First-principles data

Li4Sn3GeN4O4 (P1)
functional: MACE-MPA-0 (machine-learned potential)
bulk modulus: 66 GPa

beta-TaNO (P21/c), (001) surface, 10.2 Å film
functional: PBE0@PBE
electron affinity: 4.2 eV